a-Ga-Zn-O (cation ratio Ga:Zn = 5:1), O atom (bonded to 3 Ga; 3.56 Å from the defect) at interstitial H (charge -1; as H on metal; nearest metals Ga at 1.7 Å, Ga at 1.9 Å, Ga at 2.7 Å, Ga at 3.3 Å and Ga at 3.4 Å) by r2SCAN (remark: such values missed their lab check; a learned potential made the glass; usually not the lowest form at this charge) => ¹⁷O C_Q 5.75 MHz, asymmetry parameter of the nuclear quadrupole interaction 0.28
a-In-Ga-O (cation ratio In:Ga = 1:1), O atom (bonded to 2 In and 1 Ga; 3.30 Å from the defect) at an O vacancy with one H 2.1 Å away (charge -1; as H on metal; the missing O was bonded to 3 Ga; the metals nearest to the vacant site are Ga at 1.7 Å, In at 1.7 Å, Ga at 2.7 Å, Ga at 3.3 Å and Ga at 3.4 Å) by HSE06 on r2SCAN geometries (remark: such values missed their lab check; a learned potential made the glass; metals trap two of the electrons, and in HSE06 such forms are almost never as stable as charge +1; includes a lasting rearrangement of the glass) => ¹⁷O C_Q 4.75 MHz
amorphous In-Zn oxide (In:Zn = 2:1), O atom (bonded to 2 In and 2 Zn at 1.96 to 2.58 Å), defect-free, quenched sample 8 by HSE06 on r2SCAN geometries (remark: such values missed their lab check; a learned potential made the glass) => ¹⁷O C_Q 2.90 MHz
amorphous Ga-Zn oxide (Ga:Zn = 1:5), O atom (bonded to 4 Zn; 3.52 Å from the defect) at an O vacancy holding one H (charge -1; as H on metal; the missing O was bonded to 4 Zn; nearest metals Zn at 1.6 Å, Zn at 1.8 Å, Zn at 1.8 Å, Zn at 2.5 Å and Zn at 3.4 Å) by HSE06 on r2SCAN geometries (remark: such values missed their lab check; a learned potential made the glass; metals trap two of the electrons, and in HSE06 such forms are almost never as stable as charge +1) => ¹⁷O C_Q 2.47 MHz
a-In-Ga-O (cation ratio In:Ga = 2:1), O atom (bonded to 3 In and 1 Ga; to 2 In and 1 Ga without the defect; 3.69 Å from the defect) at interstitial H (charge +1; as a hydroxyl; nearest metals In at 2.6 Å, In at 2.8 Å, In at 2.8 Å, Ga at 3.3 Å and In at 3.6 Å) by r2SCAN (remark: such values missed their lab check; a learned potential made the glass) => ¹⁷O C_Q 2.82 MHz, asymmetry parameter of the nuclear quadrupole interaction 0.27
amorphous oxide with a metal composition of In:Ga:Zn = 1:1:2, O atom (bonded to 2 In, 1 Ga and 1 Zn at 1.83 to 2.29 Å), undefected host, quenched structure no. 8 by r2SCAN (remark: such values missed their lab check; a learned potential made the glass) => ¹⁷O C_Q 2.48 MHz, asymmetry parameter of the nuclear quadrupole interaction 0.88
amorphous oxide with a metal composition of In:Ga:Zn = 2:1:3, O atom (bonded to 1 In, 1 Ga and 2 Zn; 2.86 Å from the defect) at an O vacancy holding one H (charge -1; as H on metal; the missing O was bonded to 2 In, 1 Ga and 1 Zn; nearest metals In at 2.0 Å, In at 2.2 Å, Zn at 2.5 Å, Ga at 3.0 Å and Zn at 3.1 Å) by LAK on r2SCAN geometries (remark: such values missed their lab check; a learned potential made the glass; metals trap two of the electrons, and in HSE06 such forms are almost never as stable as charge +1) => ¹⁷O C_Q 3.22 MHz
a-In-Zn-O (cation ratio In:Zn = 5:1), O atom (neighbours Zn at 2.00 Å (which has 4 O), In at 2.10 Å (6 O), In at 2.12 Å (5 O); 3.22 Å from the defect) at an O vacancy holding one H (charge +1; as H on metal; the missing O was bonded to 3 In and 1 Zn; nearest metals In at 2.1 Å, In at 2.2 Å, In at 2.6 Å, Zn at 3.3 Å and In at 3.4 Å) by r2SCAN (remark: such values missed their lab check; a learned potential made the glass) => ¹⁷O C_Q 4.72 MHz, asymmetry parameter of the nuclear quadrupole interaction 0.54
Ga2O3 in the amorphous state, O atom (bonded to 3 Ga; 2.59 Å from the defect) at an O vacancy holding one H (charge -1; as H on metal; the missing O was bonded to 3 Ga; nearest metals Ga at 1.5 Å, Ga at 1.8 Å, Ga at 2.2 Å, Ga at 3.3 Å and Ga at 3.4 Å) by LAK on r2SCAN geometries (remark: such values missed their lab check; a learned potential made the glass; metals trap two of the electrons) => ¹⁷O C_Q 5.41 MHz
amorphous In-Ga oxide (In:Ga = 1:5), O atom (bonded to 1 In and 2 Ga; 3.33 Å from the defect) at interstitial H (charge +1; as a hydroxyl; nearest metals Ga at 2.3 Å, In at 2.6 Å, Ga at 2.7 Å, In at 2.9 Å and In at 2.9 Å) by r2SCAN (remark: such values missed their lab check; a learned potential made the glass; the sign means little, as η is near 1) => ¹⁷O C_Q 5.22 MHz, asymmetry parameter of the nuclear quadrupole interaction 0.96
amorphous In-Ga-Zn oxide (In:Ga:Zn = 4:1:1), O atom (bonded to 2 In and 1 Ga; 3.93 Å from the defect) at interstitial H (charge -1; as a hydroxyl; nearest metals Ga at 2.5 Å, Ga at 2.5 Å, In at 2.6 Å, In at 2.7 Å and In at 2.8 Å) by r2SCAN (remark: such values missed their lab check; a learned potential made the glass; the structure isn't a minimum in HSE06; metals trap two of the electrons, and in HSE06 such forms are almost never as stable as charge +1) => ¹⁷O C_Q 4.30 MHz, asymmetry parameter of the nuclear quadrupole interaction 0.23
amorphous oxide with a metal composition of In:Ga:Zn = 1:4:1, O atom (bonded to 1 In and 2 Ga; 2.90 Å from the defect) at an O vacancy (charge +2; the missing O was bonded to 1 In and 2 Ga; nearest metals Ga at 2.1 Å, In at 2.1 Å, Ga at 2.6 Å, Ga at 3.0 Å and In at 3.5 Å) by HSE06 on r2SCAN geometries (remark: such values missed their lab check; a learned potential made the glass) => ¹⁷O C_Q 5.55 MHz
amorphous oxide with a metal composition of In:Ga:Zn = 5:1:6, O atom (bonded to 3 In and 1 Zn; 3.43 Å from the defect) at an O vacancy (charge 0; the missing O was bonded to 2 In and 2 Zn; nearest metals In at 1.6 Å, In at 1.9 Å, Zn at 2.3 Å, Zn at 2.7 Å and Zn at 2.9 Å) by r2SCAN (remark: such values missed their lab check; a learned potential made the glass; the sign means little, as η is near 1) => ¹⁷O C_Q -1.83 MHz, asymmetry parameter of the nuclear quadrupole interaction 0.90
a-Ga-Zn-O (cation ratio Ga:Zn = 1:1), O atom (bonded to 2 Ga and 2 Zn; to 2 Ga and 1 Zn without the defect; 3.77 Å from the defect) at interstitial H (charge +1; as a hydroxyl; nearest metals Ga at 2.4 Å, Ga at 2.5 Å, Ga at 2.6 Å, Zn at 2.9 Å and Zn at 3.1 Å) by LAK on r2SCAN geometries (remark: such values missed their lab check; a learned potential made the glass; includes a lasting rearrangement of the glass) => ¹⁷O C_Q 3.32 MHz
a-In-Ga-O (cation ratio In:Ga = 1:2), O atom (bonded to 3 Ga; 2.77 Å from the defect) at an O vacancy (charge 0; the missing O was bonded to 3 Ga; nearest metals Ga at 1.4 Å, Ga at 1.6 Å, Ga at 2.3 Å, In at 3.2 Å and In at 3.7 Å) by r2SCAN (remark: such values missed their lab check; a learned potential made the glass; includes a lasting rearrangement of the glass) => ¹⁷O C_Q 6.34 MHz, asymmetry parameter of the nuclear quadrupole interaction 0.15
amorphous oxide with a metal composition of In:Ga:Zn = 4:2:3, O atom (bonded to 2 In and 2 Zn; 2.43 Å from the defect) at an O vacancy holding one H (charge -1; as H on metal; the missing O was bonded to 3 In and 1 Zn; nearest metals In at 2.0 Å, In at 2.0 Å, Zn at 2.3 Å, In at 2.7 Å and Zn at 3.2 Å) by LAK on r2SCAN geometries (remark: such values missed their lab check; a learned potential made the glass; it may ionize in a larger cell; metals trap two of the electrons, and in HSE06 such forms are almost never as stable as charge +1) => ¹⁷O C_Q 3.41 MHz
amorphous oxide with a metal composition of In:Ga:Zn = 3:2:1, O atom (bonded to 3 In and 1 Zn at 1.96 to 2.25 Å), undefected host, quenched structure no. 6 by HSE06 on r2SCAN geometries (remark: such values missed their lab check; a learned potential made the glass) => ¹⁷O C_Q 2.73 MHz
amorphous oxide with a metal composition of In:Ga:Zn = 1:3:2, O atom (bonded to 1 In, 1 Ga and 2 Zn; 2.78 Å from the defect) at interstitial H (charge -1; as H on metal; nearest metals Ga at 1.6 Å, Zn at 2.3 Å, Zn at 2.4 Å, Ga at 2.7 Å and Zn at 3.1 Å) by LAK on r2SCAN geometries (remark: such values missed their lab check; a learned potential made the glass; usually not the lowest form at this charge) => ¹⁷O C_Q -1.74 MHz
In2O3 in the amorphous state, O atom (bonded to 3 In; 3.85 Å from the defect) at an O vacancy (charge 0; the missing O was bonded to 3 In; nearest metals In at 1.9 Å, In at 2.0 Å, In at 2.3 Å, In at 2.5 Å and In at 3.4 Å) by LAK on r2SCAN geometries (remark: such values missed their lab check; a learned potential made the glass; it may ionize in a larger cell; includes a lasting rearrangement of the glass) => ¹⁷O C_Q 3.54 MHz
amorphous oxide with a metal composition of In:Ga:Zn = 3:1:1, O atom (neighbours Zn at 1.96 Å (which has 4 O), Zn at 1.96 Å (4 O), Zn at 1.98 Å (4 O), In at 2.14 Å (6 O); 2.92 Å from the defect) at an O vacancy holding one H (charge -1; as H on metal; the missing O was bonded to 2 In and 2 Zn; nearest metals Zn at 1.7 Å, Zn at 1.9 Å, In at 2.4 Å, Zn at 2.5 Å and Ga at 3.2 Å) by HSE06 on r2SCAN geometries (remark: such values missed their lab check; a learned potential made the glass; it may ionize in a larger cell; metals trap two of the electrons, and in HSE06 such forms are almost never as stable as charge +1; includes a lasting rearrangement of the glass) => ¹⁷O C_Q 3.04 MHz, asymmetry parameter of the nuclear quadrupole interaction 0.12
amorphous oxide with a metal composition of In:Ga:Zn = 2:1:2, O atom (bonded to 2 In and 1 Ga; 3.99 Å from the defect) at an O vacancy with one H 2.2 Å away (charge -1; as H on metal; the missing O was bonded to 2 In and 1 Zn; the metals nearest to the vacant site are Zn at 1.7 Å, In at 2.0 Å, In at 2.4 Å, Zn at 2.9 Å and Ga at 3.5 Å) by r2SCAN (remark: such values missed their lab check; a learned potential made the glass; metals trap two of the electrons, and in HSE06 such forms are almost never as stable as charge +1) => ¹⁷O C_Q 4.64 MHz, asymmetry parameter of the nuclear quadrupole interaction 0.49
a-Ga-Zn-O (cation ratio Ga:Zn = 1:2), O atom (bonded to 3 Ga at 1.84 to 1.96 Å), undefected host, quenched structure no. 4 by HSE06 on r2SCAN geometries (remark: such values missed their lab check; a learned potential made the glass) => ¹⁷O C_Q 4.11 MHz
amorphous In-Zn oxide (In:Zn = 1:3), O atom (bonded to 4 Zn; 3.89 Å from the defect) at an O vacancy holding two H (charge 0; as two H on metals; the missing O was bonded to 1 In and 3 Zn; nearest metals In at 2.0 Å, Zn at 2.1 Å, Zn at 2.1 Å, Zn at 2.3 Å and In at 3.3 Å) by HSE06 on r2SCAN geometries (remark: such values missed their lab check; a learned potential made the glass) => ¹⁷O C_Q 3.66 MHz
amorphous oxide with a metal composition of In:Ga:Zn = 1:1:4, O atom (neighbours Zn at 1.96 Å (which has 4 O), Zn at 1.99 Å (3 O), In at 2.11 Å (5 O), In at 2.46 Å (6 O); 3.05 Å from the defect) at interstitial H (charge -1; as H on metal; nearest metals Zn at 1.6 Å, Zn at 1.7 Å, Ga at 3.0 Å, Ga at 3.1 Å and Zn at 3.6 Å) by HSE06 on r2SCAN geometries (remark: such values missed their lab check; a learned potential made the glass; usually not the lowest form at this charge) => ¹⁷O C_Q 1.92 MHz, asymmetry parameter of the nuclear quadrupole interaction 0.59
amorphous In-Ga-Zn oxide (In:Ga:Zn = 1:3:6), O atom (bonded to 2 Ga and 1 Zn; 3.96 Å from the defect) (the higher in coupling of 2 such) at interstitial H (charge -1; as a hydroxyl; nearest metals Ga at 2.5 Å, Zn at 2.5 Å, In at 3.0 Å, In at 3.0 Å and Ga at 3.0 Å) by LAK on r2SCAN geometries (remark: such values missed their lab check; a learned potential made the glass; it may ionize in a larger cell; metals trap two of the electrons, and in HSE06 such forms are almost never as stable as charge +1) => ¹⁷O C_Q 5.06 MHz
amorphous oxide with a metal composition of In:Ga:Zn = 2:3:1, O atom (bonded to 1 In and 2 Ga; 2.81 Å from the defect) at an O vacancy holding two H (charge 0; as two H on metals; the missing O was bonded to 1 In and 2 Ga; nearest metals Ga at 1.8 Å, In at 2.2 Å, Ga at 2.4 Å, Ga at 3.4 Å and Ga at 3.8 Å) by LAK on r2SCAN geometries (remark: such values missed their lab check; a learned potential made the glass) => ¹⁷O C_Q 4.84 MHz